Relaxed structures from a DFT study of a neutral Al atom on In's site in clean InAs(001)-β2(2×4)

They can include metastable forms and reference structures, such as a clean host or a free molecule. Learned potentials proposed many of the starting structures, and made any amorphous part.

A slab (AlAs88H24In75), relaxed in r2SCAN+rVV10 with the first 56 atoms held:
188
Lattice="17.2042 0 0 0 17.2042 0 0 0 27.5" pbc="T T F"
H 0.987 0 6
H 3.314 0 6
H 7.615 0 6
H 9.589 0 6
H 11.916 0 6
H 16.217 0 6
H 3.314 4.301 6
H 5.288 4.301 6
H 7.615 4.301 6
H 11.916 4.301 6
H 13.89 4.301 6
H 16.217 4.301 6
H 0.987 8.602 6
H 3.314 8.602 6
H 7.615 8.602 6
H 9.589 8.602 6
H 11.916 8.602 6
H 16.217 8.602 6
H 3.314 12.903 6
H 5.288 12.903 6
H 7.615 12.903 6
H 11.916 12.903 6
H 13.89 12.903 6
H 16.217 12.903 6
As 2.15 0 6.994
As 6.452 0 6.994
As 10.753 0 6.994
As 15.054 0 6.994
As 2.15 4.301 6.994
As 6.452 4.301 6.994
As 10.753 4.301 6.994
As 15.054 4.301 6.994
As 2.15 8.602 6.994
As 6.452 8.602 6.994
As 10.753 8.602 6.994
As 15.054 8.602 6.994
As 2.15 12.903 6.994
As 6.452 12.903 6.994
As 10.753 12.903 6.994
As 15.054 12.903 6.994
In 2.15 2.15 8.514
In 6.452 2.15 8.514
In 10.753 2.15 8.514
In 15.054 2.15 8.514
In 2.15 6.452 8.514
In 6.452 6.452 8.514
In 10.753 6.452 8.514
In 15.054 6.452 8.514
In 2.15 10.753 8.514
In 6.452 10.753 8.514
In 10.753 10.753 8.514
In 15.054 10.753 8.514
In 2.15 15.054 8.514
In 6.452 15.054 8.514
In 10.753 15.054 8.514
In 15.054 15.054 8.514
As 4.318 2.099 10.048
As 12.927 2.099 10.044
As 0.021 2.174 10.047
As 0.023 6.424 10.027
As 8.622 6.418 10.024
As 4.325 6.502 10.023
As 12.925 6.507 10.026
As 4.317 10.705 10.048
As 12.927 10.702 10.041
As 0.022 10.774 10.042
As 8.632 10.781 10.05
As 0.021 15.022 10.033
As 8.623 15.021 10.028
As 4.324 15.104 10.024
As 12.925 15.111 10.028
As 8.633 2.184 10.054
In 4.356 4.315 11.491
In 12.974 4.312 11.484
In 0.062 8.591 11.544
In 8.676 8.584 11.533
In 4.347 12.92 11.496
In 12.975 12.913 11.483
In 0.057 17.192 11.549
In 8.679 17.189 11.537
In 0.113 4.31 11.578
In 8.75 4.322 11.594
In 4.419 8.587 11.619
In 13.034 8.596 11.626
In 0.107 12.902 11.581
In 8.742 12.916 11.589
In 4.414 17.186 11.624
In 13.038 17.198 11.631
As 6.525 4.302 13.002
As 15.117 4.344 13.023
As 6.519 12.901 13
As 15.113 12.914 13.03
As 2.253 4.338 13.07
As 10.9 4.367 13.09
As 2.223 8.553 13.088
As 6.568 8.601 13.121
As 10.828 8.559 13.083
As 15.172 8.573 13.143
As 2.243 12.948 13.08
As 10.894 12.95 13.081
As 2.217 17.148 13.097
As 6.567 17.202 13.12
As 10.832 17.165 13.092
As 15.171 17.173 13.158
In 2.28 2.159 14.516
In 10.811 2.176 14.515
In 2.273 10.764 14.516
In 10.813 10.766 14.515
In 6.538 2.195 14.575
In 15.144 2.212 14.554
In 6.545 6.406 14.575
In 6.532 10.797 14.577
In 15.125 10.786 14.578
In 6.533 15.005 14.571
In 2.165 6.423 14.684
In 15.13 6.408 14.67
In 10.962 6.457 14.714
In 2.138 15.026 14.709
In 10.933 15.041 14.694
In 15.141 14.985 14.661
As 0.143 2.203 15.994
As 12.947 2.233 15.998
As 12.924 10.695 16.037
As 0.137 10.795 15.997
As 4.392 2.218 16.083
As 8.693 2.236 16.072
As 4.391 6.377 16.098
As 8.71 6.368 16.085
As 4.383 10.822 16.085
As 8.69 10.847 16.066
As 4.381 14.976 16.097
As 8.693 14.975 16.083
As 0.027 6.382 16.273
As 0.001 14.99 16.316
As 13.067 15.015 16.298
As 13.084 6.549 16.354
In 8.723 0.007 17.441
In 8.747 8.613 17.425
In 4.354 -0.001 17.466
In 4.344 8.604 17.47
In 16.959 8.707 17.539
Al 13.188 8.783 17.542
In 16.998 0.141 17.574
In 13.287 0.164 17.576
In 13.203 4.213 17.735
In 4.46 4.293 17.735
In 8.642 4.298 17.734
In 13.178 12.725 17.728
In 4.441 12.897 17.738
In 8.627 12.907 17.733
In 17.122 4.146 17.76
In 17.075 12.718 17.776
As 6.562 8.608 18.849
As 11.043 8.639 18.825
As 2.113 0.01 18.912
As 6.547 0.004 18.869
As 10.961 0.024 18.891
As 2.083 8.614 18.908
As 10.87 4.288 19.239
As 14.985 9.363 19.158
As 10.854 12.912 19.238
As 15.145 0.894 19.315
As 2.251 4.284 19.267
As 2.226 12.881 19.269
As 15.147 3.392 19.368
As 6.554 4.288 19.407
As 15.093 11.863 19.357
As 6.54 12.896 19.407
In 10.263 6.627 20.309
In 2.907 1.988 20.412
In 10.194 2.003 20.403
In 2.899 6.61 20.369
In 2.905 10.586 20.406
In 10.24 10.602 20.355
In 2.888 15.2 20.378
In 10.201 15.219 20.367
In 6.55 1.882 20.707
In 6.575 6.709 20.667
In 6.568 10.484 20.687
In 6.551 15.308 20.688
As 8.696 7.353 22.23
As 4.471 1.219 22.318
As 8.634 1.234 22.315
As 4.489 7.344 22.275
As 4.492 9.826 22.3
As 8.68 9.834 22.26
As 4.463 15.941 22.293
As 8.641 15.955 22.294

A slab (AlAs88H24In75), relaxed in r2SCAN+rVV10 with the first 56 atoms held:
188
Lattice="17.2042 0 0 0 17.2042 0 0 0 27.5" pbc="T T F"
H 0.987 0 6
H 3.314 0 6
H 7.615 0 6
H 9.589 0 6
H 11.916 0 6
H 16.217 0 6
H 3.314 4.301 6
H 5.288 4.301 6
H 7.615 4.301 6
H 11.916 4.301 6
H 13.89 4.301 6
H 16.217 4.301 6
H 0.987 8.602 6
H 3.314 8.602 6
H 7.615 8.602 6
H 9.589 8.602 6
H 11.916 8.602 6
H 16.217 8.602 6
H 3.314 12.903 6
H 5.288 12.903 6
H 7.615 12.903 6
H 11.916 12.903 6
H 13.89 12.903 6
H 16.217 12.903 6
As 2.15 0 6.994
As 6.452 0 6.994
As 10.753 0 6.994
As 15.054 0 6.994
As 2.15 4.301 6.994
As 6.452 4.301 6.994
As 10.753 4.301 6.994
As 15.054 4.301 6.994
As 2.15 8.602 6.994
As 6.452 8.602 6.994
As 10.753 8.602 6.994
As 15.054 8.602 6.994
As 2.15 12.903 6.994
As 6.452 12.903 6.994
As 10.753 12.903 6.994
As 15.054 12.903 6.994
In 2.15 2.15 8.514
In 6.452 2.15 8.514
In 10.753 2.15 8.514
In 15.054 2.15 8.514
In 2.15 6.452 8.514
In 6.452 6.452 8.514
In 10.753 6.452 8.514
In 15.054 6.452 8.514
In 2.15 10.753 8.514
In 6.452 10.753 8.514
In 10.753 10.753 8.514
In 15.054 10.753 8.514
In 2.15 15.054 8.514
In 6.452 15.054 8.514
In 10.753 15.054 8.514
In 15.054 15.054 8.514
As 4.317 2.102 10.048
As 12.927 2.095 10.041
As 0.022 2.171 10.043
As 0.023 6.428 10.029
As 8.622 6.419 10.024
As 4.325 6.505 10.022
As 12.925 6.511 10.026
As 4.317 10.71 10.047
As 12.927 10.699 10.044
As 0.021 10.771 10.046
As 0.021 15.034 10.033
As 8.623 15.02 10.028
As 4.324 15.106 10.023
As 12.925 15.112 10.028
As 8.632 2.174 10.05
As 8.634 10.773 10.054
In 4.35 4.319 11.49
In 12.97 4.31 11.475
In 8.688 8.577 11.547
In 4.349 12.924 11.497
In 12.976 12.913 11.481
In 8.68 17.185 11.542
In 0.121 4.306 11.567
In 8.739 4.314 11.58
In 0.053 8.589 11.557
In 4.421 8.592 11.617
In 13.037 8.595 11.634
In 0.122 12.91 11.569
In 8.744 12.913 11.584
In 0.047 17.2 11.562
In 4.411 17.188 11.622
In 13.038 17.198 11.634
As 6.52 4.294 12.996
As 15.123 4.331 13
As 6.522 12.897 12.997
As 15.128 12.936 13.009
As 10.888 4.345 13.069
As 2.25 4.352 13.074
As 10.84 8.535 13.107
As 2.225 8.566 13.088
As 6.57 8.598 13.121
As 10.894 12.942 13.078
As 2.247 12.961 13.082
As 2.215 17.158 13.097
As 6.564 17.194 13.12
As 10.834 17.156 13.099
As 15.164 8.564 13.17
As 15.159 17.193 13.177
In 2.272 2.17 14.515
In 10.809 2.169 14.516
In 2.285 10.777 14.518
In 10.813 10.758 14.516
In 6.527 2.188 14.571
In 15.123 2.236 14.578
In 6.54 6.398 14.566
In 6.54 10.795 14.577
In 15.145 10.815 14.554
In 6.532 14.997 14.572
In 2.162 6.442 14.685
In 10.961 6.407 14.716
In 15.133 6.367 14.669
In 2.139 15.041 14.713
In 10.934 15.027 14.698
In 15.144 14.99 14.661
As 0.136 2.244 15.996
As 12.919 2.291 16.039
As 0.145 10.843 15.993
As 12.95 10.767 16
As 4.382 2.215 16.082
As 8.684 2.217 16.061
As 4.39 6.375 16.093
As 8.702 6.359 16.077
As 4.395 10.824 16.087
As 8.695 10.832 16.073
As 4.382 14.973 16.102
As 8.692 14.952 16.085
As 0.025 6.444 16.276
As 0.002 15.041 16.318
As 13.071 15.023 16.298
As 13.083 6.298 16.355
In 8.73 8.597 17.432
In 8.714 17.192 17.432
In 4.363 8.601 17.465
In 4.343 17.201 17.47
In 13.284 0.175 17.565
In 16.975 0.196 17.587
In 13.313 8.692 17.573
In 17.019 8.774 17.564
Al 13.118 4.123 17.67
In 17.068 4.206 17.735
In 4.447 4.292 17.73
In 8.654 4.284 17.712
In 13.182 12.74 17.743
In 4.46 12.895 17.747
In 8.634 12.889 17.745
In 17.109 12.774 17.77
As 2.099 0.014 18.917
As 2.124 8.613 18.913
As 6.557 8.598 18.865
As 10.978 8.615 18.865
As 6.542 17.201 18.867
As 10.961 17.179 18.865
As 10.95 4.262 19.144
As 14.982 3.497 19.217
As 15.103 0.996 19.302
As 2.222 4.286 19.257
As 15.159 9.47 19.312
As 2.246 12.887 19.276
As 10.852 12.875 19.267
As 6.56 4.281 19.388
As 15.14 11.964 19.375
As 6.553 12.884 19.427
In 10.242 1.993 20.336
In 10.262 6.564 20.297
In 2.908 1.996 20.405
In 2.9 6.593 20.373
In 2.92 10.59 20.414
In 10.203 10.571 20.4
In 2.894 15.209 20.381
In 10.202 15.193 20.373
In 6.564 1.887 20.694
In 6.567 6.684 20.67
In 6.572 10.467 20.714
In 6.56 15.309 20.694
As 8.689 7.273 22.238
As 4.485 1.232 22.307
As 8.676 1.267 22.268
As 4.484 7.331 22.283
As 4.488 9.813 22.316
As 8.661 9.757 22.304
As 4.47 15.955 22.293
As 8.654 15.988 22.286

A slab (AlAs88H24In75), relaxed in r2SCAN+rVV10 with the first 56 atoms held:
188
Lattice="17.2042 0 0 0 17.2042 0 0 0 27.5" pbc="T T F"
H 0.987 0 6
H 3.314 0 6
H 7.615 0 6
H 9.589 0 6
H 11.916 0 6
H 16.217 0 6
H 3.314 4.301 6
H 5.288 4.301 6
H 7.615 4.301 6
H 11.916 4.301 6
H 13.89 4.301 6
H 16.217 4.301 6
H 0.987 8.602 6
H 3.314 8.602 6
H 7.615 8.602 6
H 9.589 8.602 6
H 11.916 8.602 6
H 16.217 8.602 6
H 3.314 12.903 6
H 5.288 12.903 6
H 7.615 12.903 6
H 11.916 12.903 6
H 13.89 12.903 6
H 16.217 12.903 6
As 2.15 0 6.994
As 6.452 0 6.994
As 10.753 0 6.994
As 15.054 0 6.994
As 2.15 4.301 6.994
As 6.452 4.301 6.994
As 10.753 4.301 6.994
As 15.054 4.301 6.994
As 2.15 8.602 6.994
As 6.452 8.602 6.994
As 10.753 8.602 6.994
As 15.054 8.602 6.994
As 2.15 12.903 6.994
As 6.452 12.903 6.994
As 10.753 12.903 6.994
As 15.054 12.903 6.994
In 2.15 2.15 8.514
In 6.452 2.15 8.514
In 10.753 2.15 8.514
In 15.054 2.15 8.514
In 2.15 6.452 8.514
In 6.452 6.452 8.514
In 10.753 6.452 8.514
In 15.054 6.452 8.514
In 2.15 10.753 8.514
In 6.452 10.753 8.514
In 10.753 10.753 8.514
In 15.054 10.753 8.514
In 2.15 15.054 8.514
In 6.452 15.054 8.514
In 10.753 15.054 8.514
In 15.054 15.054 8.514
As 12.926 2.096 10.041
As 0.022 2.17 10.041
As 0.023 6.427 10.026
As 8.622 6.418 10.021
As 4.325 6.503 10.021
As 12.924 6.51 10.025
As 12.927 10.7 10.04
As 0.022 10.774 10.041
As 0.022 15.027 10.026
As 8.622 15.02 10.023
As 4.325 15.106 10.023
As 12.924 15.111 10.025
As 4.324 2.122 10.059
As 8.626 2.193 10.059
As 4.323 10.69 10.057
As 8.628 10.763 10.058
In 4.375 4.337 11.518
In 12.97 4.311 11.475
In 0.059 8.592 11.546
In 4.353 12.916 11.488
In 12.972 12.913 11.476
In 0.057 17.193 11.546
In 8.676 17.19 11.529
In 0.122 4.307 11.564
In 8.719 4.331 11.604
In 4.437 8.57 11.639
In 8.657 8.565 11.556
In 13.035 8.596 11.628
In 0.121 12.908 11.566
In 8.741 12.911 11.577
In 4.419 17.196 11.614
In 13.036 17.197 11.629
As 15.124 4.33 12.998
As 6.523 12.881 12.993
As 15.124 12.934 13.001
As 6.568 0.014 13.116
As 2.25 4.347 13.07
As 10.887 4.346 13.069
As 6.524 4.42 13.076
As 2.224 8.559 13.084
As 10.827 8.557 13.084
As 15.17 8.576 13.15
As 10.889 12.95 13.07
As 2.25 12.952 13.071
As 2.221 17.155 13.084
As 10.828 17.154 13.084
As 6.568 8.484 13.19
As 15.17 17.174 13.151
In 2.277 2.164 14.506
In 10.801 2.163 14.505
In 15.139 2.212 14.545
In 2.279 10.77 14.509
In 10.799 10.769 14.509
In 15.139 10.816 14.548
In 6.539 2.229 14.558
Al 6.54 6.408 14.551
In 15.141 6.384 14.645
In 6.538 10.758 14.558
In 6.539 15.002 14.555
In 2.19 6.435 14.684
In 10.891 6.433 14.683
In 2.146 15.035 14.691
In 10.934 15.033 14.69
In 15.141 14.986 14.651
As 0.138 2.221 15.982
As 12.939 2.199 15.984
As 4.507 6.376 15.982
As 8.575 6.365 15.981
As 0.139 10.825 15.984
As 12.938 10.803 15.987
As 4.392 2.216 16.064
As 8.687 2.227 16.062
As 4.394 10.822 16.067
As 8.683 10.833 16.065
As 4.388 14.974 16.08
As 8.693 14.963 16.078
As 0.03 6.414 16.271
As 13.05 6.417 16.273
As 0.01 15.015 16.291
As 13.07 15.018 16.292
In 4.39 8.578 17.409
In 8.693 8.578 17.393
In 4.36 17.201 17.447
In 8.723 17.201 17.432
In 17.005 8.752 17.55
In 13.291 0.15 17.573
In 16.999 0.158 17.557
In 13.285 8.743 17.566
In 13.175 4.159 17.732
In 17.112 4.166 17.744
In 4.482 4.32 17.673
In 8.605 4.32 17.683
In 13.179 12.754 17.745
In 4.457 12.896 17.721
In 8.629 12.896 17.73
In 17.108 12.761 17.756
As 2.144 8.596 18.847
As 10.933 8.596 18.844
As 2.116 0.009 18.888
As 6.546 0.001 18.859
As 10.96 0.008 18.884
As 6.546 8.606 18.863
As 2.268 4.297 19.207
As 10.821 4.297 19.21
As 15.15 0.892 19.308
As 15.15 9.472 19.301
As 2.245 12.886 19.252
As 10.843 12.885 19.255
As 15.141 3.386 19.36
As 6.54 4.295 19.387
As 15.141 11.966 19.369
As 6.54 12.894 19.407
In 2.9 6.601 20.346
In 10.183 6.601 20.346
In 2.916 2.001 20.364
In 10.168 2 20.365
In 2.915 10.576 20.363
In 10.167 10.575 20.364
In 2.89 15.206 20.365
In 10.192 15.206 20.365
In 6.543 1.89 20.687
In 6.543 6.699 20.675
In 6.543 10.486 20.702
In 6.543 15.31 20.683
As 4.46 1.239 22.292
As 8.626 1.24 22.294
As 4.453 7.338 22.277
As 8.632 7.338 22.28
As 4.454 9.82 22.296
As 8.631 9.819 22.299
As 4.455 15.962 22.283
As 8.631 15.962 22.286

A slab (AlAs88H24In75), relaxed in r2SCAN+rVV10 with the first 56 atoms held:
188
Lattice="17.2042 0 0 0 17.2042 0 0 0 27.5" pbc="T T F"
H 0.987 0 6
H 3.314 0 6
H 7.615 0 6
H 9.589 0 6
H 11.916 0 6
H 16.217 0 6
H 3.314 4.301 6
H 5.288 4.301 6
H 7.615 4.301 6
H 11.916 4.301 6
H 13.89 4.301 6
H 16.217 4.301 6
H 0.987 8.602 6
H 3.314 8.602 6
H 7.615 8.602 6
H 9.589 8.602 6
H 11.916 8.602 6
H 16.217 8.602 6
H 3.314 12.903 6
H 5.288 12.903 6
H 7.615 12.903 6
H 11.916 12.903 6
H 13.89 12.903 6
H 16.217 12.903 6
As 2.15 0 6.994
As 6.452 0 6.994
As 10.753 0 6.994
As 15.054 0 6.994
As 2.15 4.301 6.994
As 6.452 4.301 6.994
As 10.753 4.301 6.994
As 15.054 4.301 6.994
As 2.15 8.602 6.994
As 6.452 8.602 6.994
As 10.753 8.602 6.994
As 15.054 8.602 6.994
As 2.15 12.903 6.994
As 6.452 12.903 6.994
As 10.753 12.903 6.994
As 15.054 12.903 6.994
In 2.15 2.15 8.514
In 6.452 2.15 8.514
In 10.753 2.15 8.514
In 15.054 2.15 8.514
In 2.15 6.452 8.514
In 6.452 6.452 8.514
In 10.753 6.452 8.514
In 15.054 6.452 8.514
In 2.15 10.753 8.514
In 6.452 10.753 8.514
In 10.753 10.753 8.514
In 15.054 10.753 8.514
In 2.15 15.054 8.514
In 6.452 15.054 8.514
In 10.753 15.054 8.514
In 15.054 15.054 8.514
As 4.318 2.102 10.048
As 0.022 2.169 10.04
As 0.023 6.427 10.026
As 8.623 6.418 10.023
As 4.325 6.504 10.022
As 12.923 6.51 10.025
As 4.317 10.706 10.047
As 0.022 10.776 10.04
As 0.023 15.028 10.026
As 8.622 15.019 10.023
As 4.324 15.105 10.022
As 12.924 15.112 10.027
As 12.922 2.113 10.051
As 8.637 2.19 10.058
As 12.921 10.686 10.05
As 8.637 10.762 10.059
In 4.357 4.319 11.491
In 12.953 4.327 11.5
In 0.058 8.593 11.543
In 4.351 12.922 11.493
In 12.969 12.908 11.474
In 0.057 17.193 11.547
In 8.679 17.188 11.53
In 13.034 -0.001 11.626
In 0.122 4.305 11.562
In 8.761 4.329 11.6
In 4.421 8.588 11.618
In 8.698 8.565 11.557
In 13.017 8.58 11.649
In 0.12 12.909 11.567
In 8.742 12.911 11.577
In 4.416 17.188 11.62
As 6.528 4.298 12.995
As 15.125 4.327 12.994
As 6.523 12.899 12.994
As 15.123 12.936 12.999
As 2.251 4.346 13.069
As 10.889 4.455 13.142
As 2.222 8.558 13.084
As 6.571 8.601 13.118
As 15.169 8.579 13.145
As 10.887 12.93 13.073
As 2.247 12.954 13.075
As 2.219 17.154 13.089
As 6.569 17.199 13.115
As 10.828 17.173 13.087
As 15.169 17.174 13.15
As 10.83 8.447 13.16
In 2.277 2.165 14.509
In 10.795 2.202 14.496
In 15.14 2.211 14.543
In 10.796 10.731 14.501
In 2.279 10.769 14.51
In 15.139 10.818 14.544
In 6.535 2.192 14.568
In 6.577 6.402 14.565
In 15.098 6.386 14.633
In 6.539 10.797 14.573
In 6.537 15.002 14.564
In 2.149 6.432 14.684
Al 10.904 6.429 14.651
In 2.142 15.035 14.699
In 10.934 15.032 14.684
In 15.141 14.987 14.653
As 0.138 2.223 15.983
As 12.933 2.19 15.972
As 8.816 6.366 15.992
As 0.139 10.824 15.983
As 12.933 10.812 15.975
As 4.388 2.218 16.074
As 8.689 2.23 16.065
As 4.402 6.375 16.072
As 4.39 10.822 16.077
As 8.692 10.831 16.071
As 4.384 14.976 16.087
As 8.697 14.964 16.078
As 12.93 6.419 16.162
As 17.191 6.412 16.262
As 0.004 15.016 16.301
As 13.069 15.018 16.292
In 8.757 8.58 17.407
In 8.728 17.202 17.432
In 4.353 -0.002 17.456
In 4.364 8.596 17.45
In 13.259 8.72 17.51
In 16.998 8.747 17.542
In 13.285 0.151 17.571
In 16.991 0.164 17.564
In 13.149 4.186 17.677
In 17.104 4.172 17.74
In 4.457 4.299 17.717
In 8.663 4.319 17.692
In 13.173 12.751 17.744
In 4.451 12.898 17.727
In 8.636 12.898 17.73
In 17.099 12.754 17.761
As 6.571 8.581 18.833
As 2.109 0.01 18.899
As 10.961 0.01 18.889
As 2.114 8.608 18.885
As 10.97 8.613 18.891
As 6.548 17.201 18.857
As 2.242 4.288 19.244
As 10.852 4.291 19.248
As 15.135 0.925 19.3
As 15.108 3.422 19.328
As 15.119 9.436 19.266
As 2.239 12.888 19.26
As 10.847 12.889 19.26
As 6.565 4.298 19.369
As 15.128 11.931 19.36
As 6.544 12.89 19.401
In 2.904 1.994 20.389
In 10.186 1.996 20.387
In 2.893 6.601 20.357
In 10.2 6.603 20.362
In 2.907 10.587 20.385
In 10.19 10.59 20.395
In 2.891 15.207 20.37
In 10.198 15.208 20.369
In 6.557 1.892 20.677
In 6.557 6.696 20.669
In 6.563 10.47 20.67
In 6.551 15.305 20.681
As 4.477 1.237 22.292
As 8.628 1.232 22.301
As 4.469 7.338 22.269
As 8.637 7.342 22.285
As 4.484 9.818 22.281
As 8.628 9.823 22.303
As 4.464 15.959 22.282
As 8.635 15.955 22.289

A slab (AlAs88H24In75), relaxed in r2SCAN+rVV10 with the first 56 atoms held:
188
Lattice="17.2042 0 0 0 17.2042 0 0 0 27.5" pbc="T T F"
H 0.987 0 6
H 3.314 0 6
H 7.615 0 6
H 9.589 0 6
H 11.916 0 6
H 16.217 0 6
H 3.314 4.301 6
H 5.288 4.301 6
H 7.615 4.301 6
H 11.916 4.301 6
H 13.89 4.301 6
H 16.217 4.301 6
H 0.987 8.602 6
H 3.314 8.602 6
H 7.615 8.602 6
H 9.589 8.602 6
H 11.916 8.602 6
H 16.217 8.602 6
H 3.314 12.903 6
H 5.288 12.903 6
H 7.615 12.903 6
H 11.916 12.903 6
H 13.89 12.903 6
H 16.217 12.903 6
As 2.15 0 6.994
As 6.452 0 6.994
As 10.753 0 6.994
As 15.054 0 6.994
As 2.15 4.301 6.994
As 6.452 4.301 6.994
As 10.753 4.301 6.994
As 15.054 4.301 6.994
As 2.15 8.602 6.994
As 6.452 8.602 6.994
As 10.753 8.602 6.994
As 15.054 8.602 6.994
As 2.15 12.903 6.994
As 6.452 12.903 6.994
As 10.753 12.903 6.994
As 15.054 12.903 6.994
In 2.15 2.15 8.514
In 6.452 2.15 8.514
In 10.753 2.15 8.514
In 15.054 2.15 8.514
In 2.15 6.452 8.514
In 6.452 6.452 8.514
In 10.753 6.452 8.514
In 15.054 6.452 8.514
In 2.15 10.753 8.514
In 6.452 10.753 8.514
In 10.753 10.753 8.514
In 15.054 10.753 8.514
In 2.15 15.054 8.514
In 6.452 15.054 8.514
In 10.753 15.054 8.514
In 15.054 15.054 8.514
As 4.318 2.102 10.047
As 12.927 2.098 10.04
As 0.022 2.172 10.04
As 8.631 2.178 10.049
As 0.023 6.427 10.026
As 8.618 6.436 10.033
As 4.33 6.518 10.032
As 12.924 6.51 10.025
As 4.318 10.704 10.046
As 12.927 10.699 10.04
As 0.022 10.773 10.04
As 8.631 10.78 10.047
As 0.023 15.028 10.026
As 8.617 15.005 10.033
As 4.331 15.085 10.034
As 12.924 15.112 10.026
In 4.353 4.323 11.487
In 12.972 4.311 11.476
In 0.06 8.593 11.547
In 4.375 12.901 11.518
In 12.97 12.912 11.476
In 0.057 17.195 11.545
In 8.676 17.18 11.529
In 0.121 4.307 11.566
In 8.741 4.321 11.577
In 4.436 8.604 11.638
In 8.658 8.602 11.556
In 13.034 8.597 11.629
In 0.123 12.907 11.565
In 8.72 12.901 11.603
In 4.418 17.182 11.614
In 13.036 17.199 11.628
As 6.523 4.316 12.993
As 15.124 4.332 13
As 15.124 12.935 12.999
As 2.25 4.35 13.07
As 10.889 4.348 13.07
As 2.224 8.554 13.085
As 10.827 8.553 13.086
As 6.525 12.779 13.074
As 10.887 12.949 13.07
As 2.25 12.952 13.072
As 2.221 17.158 13.084
As 6.568 17.182 13.116
As 10.828 17.156 13.083
As 15.17 8.573 13.151
As 6.567 8.71 13.188
As 15.169 17.177 13.15
In 2.276 2.166 14.506
In 10.802 2.165 14.506
In 15.139 2.214 14.547
In 2.316 10.767 14.507
In 10.763 10.767 14.506
In 15.139 10.815 14.544
In 6.538 2.194 14.559
In 6.539 6.437 14.553
Al 6.54 10.788 14.551
In 6.54 14.966 14.554
In 15.141 14.988 14.648
In 2.15 6.433 14.691
In 10.931 6.431 14.691
In 15.141 6.384 14.651
In 2.148 15.036 14.688
In 10.933 15.034 14.687
As 0.138 2.222 15.984
As 12.939 2.2 15.987
As 0.157 10.823 15.972
As 4.516 10.819 15.97
As 8.564 10.832 15.97
As 12.921 10.802 15.974
As 4.391 2.22 16.067
As 8.687 2.233 16.064
As 4.39 6.374 16.078
As 8.69 6.363 16.076
As 4.389 14.979 16.076
As 8.693 14.968 16.075
As 0.012 6.412 16.288
As 13.068 6.416 16.29
As 0.011 15.016 16.286
As 13.069 15.02 16.287
In 4.36 0 17.447
In 8.723 0.001 17.431
In 4.39 8.624 17.408
In 8.692 8.625 17.392
In 17.005 8.761 17.549
In 13.291 0.147 17.572
In 16.999 0.156 17.556
In 13.284 8.754 17.565
In 13.178 4.153 17.743
In 4.457 4.294 17.719
In 8.629 4.295 17.728
In 13.175 12.751 17.732
In 17.113 12.757 17.743
In 4.482 12.87 17.674
In 8.605 12.871 17.685
In 17.109 4.159 17.755
As 2.145 8.63 18.847
As 10.931 8.63 18.843
As 2.116 0.011 18.887
As 6.546 0.001 18.859
As 10.96 0.011 18.884
As 6.546 8.599 18.863
As 2.245 4.285 19.249
As 2.269 12.873 19.208
As 10.821 12.873 19.212
As 15.15 0.881 19.309
As 10.843 4.285 19.253
As 15.15 9.483 19.297
As 15.14 3.374 19.37
As 6.54 4.282 19.404
As 15.141 11.977 19.356
As 6.54 12.881 19.389
In 2.901 6.617 20.329
In 10.181 6.617 20.329
In 2.903 15.192 20.333
In 10.18 15.192 20.334
In 2.903 1.987 20.394
In 10.181 1.986 20.395
In 2.916 10.591 20.378
In 10.167 10.591 20.378
In 6.543 1.875 20.702
In 6.543 6.696 20.68
In 6.543 10.482 20.697
In 6.544 15.295 20.668
As 4.461 1.209 22.303
As 8.625 1.209 22.306
As 4.448 7.343 22.271
As 8.637 7.342 22.274
As 4.46 9.824 22.301
As 8.625 9.823 22.303
As 4.453 15.932 22.269
As 8.633 15.932 22.272
